* ZnTe: Boltzmann equation in r2SCAN+rVV10 lattice thermal conductivity anisotropy ratio κ_max/κ_min at 300 K (BTE, r2SCAN) 1.00, smallest principal value of the lattice thermal conductivity tensor at 300 K from the Boltzmann transport equation with r²SCAN 20.38 W/(m·K), mean relative phonon linewidth at 300 K (dispersion-corrected r2SCAN) 1.1 %, directionally averaged lattice thermal conductivity κL at 300 K from the r2SCAN phonon BTE 20.38 W/(m·K); vs experimental value: thermal conductivity = 18 W/(m K) (cubic, 300 K)
* trigonal Si3H4 (P3, no. 143): DFT (r2SCAN) density ρ 1.46 g/cm³, energy relative to competing phases 69 meV per atom, cohesive energy 3.27 eV per atom
* Cs2BeSnTe4 (C2/c): DFT (r2SCAN) K0 18 GPa
* cubic Cu3Sn2Si3P6 (I-43m, no. 217), (111) slab: DFT (r2SCAN) (remark: may be polar) surface energy γ 0.96 J/m2
* orthorhombic YWB4 (Cmmm, no. 65): DFT (r2SCAN) V/N 10.6 Å³ per atom
* Y3In2Te6 (R-3m), (0001) surface: r2SCAN+rVV10 surface energy γ 0.14 J/m2
* LaTiO2N (Ima2): DFT (r2SCAN) formation enthalpy -2.96 eV per atom
* LuYGaSbO7 (C2/c), wavelength: 248, thickness: 2000, diameter: 50, bias: 3, gap: HSE06, bands: semilocal, hole mobility: 2.5: HSE06, with r2SCAN's spin-orbit correction (remark: with an input set by hand) theoretical photodiode band gap 4.81 eV